First-principles data

- Al$_{3}$NiMg$_{2}$ [P6$_{3}$/mmc, no. 194], Ca-on-Mg substitution ($\mathrm{Ca_{Mg}}$), 25% Ca substitution: MS-B86bl average DOS within approximately ±0.4 eV of the Fermi level 0.345 states/eV per atom
- SnNiIn [F$\bar{4}$3m, no. 216]: rMS-RPBEl average DOS within approximately ±0.4 eV of the Fermi level 0.374 states/eV per atom
- In$_{3}$As$_{2}$Sb [P$\bar{3}$m1, no. 164], neutral In on the As site ($\mathrm{In_{As}}$), periodic cell with 24 atoms: PBEsol average DOS within approximately ±0.4 eV of the Fermi level 0.470 states/eV per atom
- PtCo [R3m, no. 160], Ni-on-Co substitution ($\mathrm{Ni_{Co}}$) (site 3 of 4), 25% Ni substitution: PBEsol average DOS within approximately ±0.4 eV of the Fermi level 1.191 states/eV per atom, spin polarisation in the vicinity of the Fermi level -49.86 %, total spin moment m$_{s}$ of the cell 7.154 μB, largest atomic spin magnetic moment 1.929 μB
- AlGaPt$_{2}$Sr [I$\bar{4}$m2, no. 119], Ni-on-Pt substitution ($\mathrm{Ni_{Pt}}$), 1/10 substitution: PBEsol average DOS within approximately ±0.4 eV of the Fermi level 0.478 states/eV per atom
- NbHf$_{2}$S$_{3}$Te$_{3}$ [P3m1, no. 156], Sb-on-Te substitution ($\mathrm{Sb_{Te}}$) (site 2 of 3), 1/12 substitution: LDA average DOS within approximately ±0.4 eV of the Fermi level 0.460 states/eV per atom
- AlAg$_{6}$ [R$\bar{3}$, no. 148], neutral Ag vacancy defect ($\mathrm{Vac_{Ag}}$), periodic cell with 28 atoms: LDA average DOS within approximately ±0.4 eV of the Fermi level 0.287 states/eV per atom
- Au$_{2}$YMg [P6$_{3}$/mmc, no. 194], Mn-on-Mg substitution ($\mathrm{Mn_{Mg}}$), 1/8 substitution: PBEsol average DOS within approximately ±0.4 eV of the Fermi level 0.539 states/eV per atom, spin polarisation in the vicinity of the Fermi level -1.77 %, total spin moment m$_{s}$ of the cell 3.816 μB, largest atomic spin magnetic moment 3.967 μB
- In$_{2}$Pd$_{9}$Sb [P4/mmm, no. 123], neutral In on the Pd site ($\mathrm{In_{Pd}}$) (site 4 of 4), periodic cell with 24 atoms: HSE06 average DOS within approximately ±0.4 eV of the Fermi level 0.212 states/eV per atom
- Zr$_{4}$HfC$_{5}$ [I4/mmm, no. 139]: r2SCAN average DOS within approximately ±0.4 eV of the Fermi level 0.125 states/eV per atom
- BaIr2B2 [I4/mmm], Cl substituting for B, 1 in 10: vdW-DF average DOS within approximately ±0.4 eV of the Fermi level 0.297 states/eV per atom
- hcp elemental silver [P6$_{3}$/mmc, no. 194], substitutional Hf atom ($\mathrm{Hf_{Ag}}$), 1/36 substitution: PBEsol average DOS within approximately ±0.4 eV of the Fermi level 0.327 states/eV per atom
- Pt$_{3}$RhCa$_{2}$Si$_{4}$ [P$\bar{4}$m2, no. 115], neutral Ca on the Pt site ($\mathrm{Ca_{Pt}}$) (4-fold site), periodic cell with 40 atoms: LDA average DOS within approximately ±0.4 eV of the Fermi level 0.435 states/eV per atom
- Au$_{6}$NiMg [P4/mmm, no. 123]: r2SCAN average DOS within approximately ±0.4 eV of the Fermi level 0.445 states/eV per atom
- Zr5S8 [R-3m]: SG4 average DOS within approximately ±0.4 eV of the Fermi level 0.379 states/eV per atom
- Sn$_{8}$PtPd$_{3}$ [Pm$\bar{3}$m, no. 221]: LDA (remark: doubtful) average DOS within approximately ±0.4 eV of the Fermi level 0.411 states/eV per atom
- TaSn3S8 [P-3m1], As substituting for S (site 4 of 4), 1 in 24: optB88-vdW average DOS within approximately ±0.4 eV of the Fermi level 0.281 states/eV per atom
- Ti8Al2CN5 [P-3m1]: OFR2 average DOS within approximately ±0.4 eV of the Fermi level 0.343 states/eV per atom
- Ag$_{4}$Pd$_{4}$Mg [I4/mmm, no. 139]: r2SCAN average DOS within approximately ±0.4 eV of the Fermi level 0.357 states/eV per atom
- AuPd$_{3}$YB [P6/mmm, no. 191], Ca-on-Y substitution ($\mathrm{Ca_{Y}}$) (18-fold site), 1/6 substitution: HSE06 average DOS within approximately ±0.4 eV of the Fermi level 0.295 states/eV per atom
- PdSrSi$_{3}$ [Fmm2, no. 42]: r2SCAN average DOS within approximately ±0.4 eV of the Fermi level 0.298 states/eV per atom
- SnGe3Si10 [R3m]: GFN1-xTB (tight binding) average DOS within approximately ±0.4 eV of the Fermi level 0.103 states/eV per atom
- Sn$_{4}$Pd$_{3}$Ag$_{6}$Cu$_{3}$ [Cm, no. 8]: optB88-vdW average DOS within approximately ±0.4 eV of the Fermi level 0.339 states/eV per atom
- InAuMg$_{2}$ [P4/mmm, no. 123], neutral Mg vacancy defect ($\mathrm{Vac_{Mg}}$), periodic cell with 32 atoms: PBEsol average DOS within approximately ±0.4 eV of the Fermi level 0.344 states/eV per atom
- Ti6NbMoC4 [R3m]: PBEsol average DOS within approximately ±0.4 eV of the Fermi level 0.724 states/eV per atom
- ZnPt$_{4}$La [Cmmm, no. 65], Li-on-Zn substitution ($\mathrm{Li_{Zn}}$), 1/6 substitution: r2SCAN average DOS within approximately ±0.4 eV of the Fermi level 0.401 states/eV per atom
- TaTe$_{5}$ [Cmcm, no. 63], neutral Ta on the Te site ($\mathrm{Ta_{Te}}$) (2-fold site), periodic cell with 36 atoms: TM average DOS within approximately ±0.4 eV of the Fermi level 0.437 states/eV per atom
- Hf2TaSn2Se10 [C2/m]: rVV10 average DOS within approximately ±0.4 eV of the Fermi level 0.285 states/eV per atom, Hill shear modulus 19.34 GPa, Hill-averaged Young's modulus 48.86 GPa, isotropic Poisson ratio (VRH) 0.263
- Ga$_{2}$RhLi [Fm$\bar{3}$m, no. 225], neutral Li on the Rh site ($\mathrm{Li_{Rh}}$), periodic cell with 64 atoms: LDA average DOS within approximately ±0.4 eV of the Fermi level 0.356 states/eV per atom
- CuPdPt$_{2}$Sc$_{4}$ [R$\bar{3}$m, no. 166]: mBEEF average DOS within approximately ±0.4 eV of the Fermi level 0.576 states/eV per atom
- MoZrTi$_{2}$Te$_{8}$, neutral Ti vacancy defect ($\mathrm{Vac_{Ti}}$) in a sheet, periodic cell with 24 atoms: mBEEF (remark: not the ground state) average DOS within approximately ±0.4 eV of the Fermi level 0.440 states/eV per atom, spin polarisation in the vicinity of the Fermi level 28.22 %, largest atomic spin magnetic moment 1.666 μB
- MoZr$_{2}$Si$_{6}$ [C222, no. 21], neutral Mo on the Si site ($\mathrm{Mo_{Si}}$) (next to 1 Mo, 5 Si and 4 Zr), periodic cell with 36 atoms: r2SCAN+SOC average DOS within approximately ±0.4 eV of the Fermi level 0.338 states/eV per atom